First-principles data

| compound | symmetry | functional | remark | highest Γ-point phonon frequency [cm-1] |
|---|---|---|---|---|
| tetragonal TiVC | I-4m2 | DFT-PBEsol | without LO-TO splitting | 741 |
| TaNb3C2N2 | P-6m2 | DFT-PBEsol | without LO-TO splitting | 740 |
| tetragonal MgCd$_{4}$S$_{5}$ | I-4m2 | PET-OMat-S+D3(BJ) (machine-learned potential) | without LO-TO splitting | 360 |
| monoclinic Sc$_{2}$Cr$_{2}$CSi$_{2}$ | C2/m | DFT-r2SCAN | without LO-TO splitting | 759 |
| orthorhombic Pb$_{5}$SSe$_{2}$Te$_{2}$ | Immm | PET-OMat-S (machine-learned potential) | without LO-TO splitting | 172 |
| tetragonal NbFe$_{4}$Pt$_{5}$ | P4/mmm | MACE-MPA-0 (machine-learned potential) | without LO-TO splitting | 239 |
| monoclinic Pd$_{8}$Au$_{3}$ | C2/m | EAM (force field) | without LO-TO splitting | 184 |
| orthorhombic Sc$_{2}$Ru$_{3}$In | Cmmm | DFT-PBEsol | without LO-TO splitting | 254 |
| tetragonal Zr$_{4}$RhGe | I422 | SevenNet-0 (machine-learned potential) | without LO-TO splitting | 234 |
| monoclinic Pt$_{2}$GeSi$_{2}$ | P2$_{1}$/m | PET-MAD-S 1.6 (machine-learned potential) | without LO-TO splitting | 432 |
| tetragonal FePt$_{2}$Ni | I-4m2 | DFT-PBEsol | without LO-TO splitting | 205 |
| tetragonal Hf$_{3}$Zr$_{2}$C$_{2}$N$_{3}$ | I4mm | DFT-PBEsol | without LO-TO splitting | 593 |
| rhombohedral FeCo$_{3}$Ni$_{4}$ | R3m | PET-OMat-S (machine-learned potential) | without LO-TO splitting | 284 |
| tetragonal Cs$_{2}$TiBr$_{5}$I | I4mm | DFT-PBEsol | without LO-TO splitting | 251 |
| In2TeSe | P63mc | MACE-MPA-0+D3(BJ) (machine-learned potential) | without LO-TO splitting | 205 |
| orthorhombic Pd$_{8}$CuGe$_{2}$ | Immm | PET-OMat-S (machine-learned potential) | without LO-TO splitting | 207 |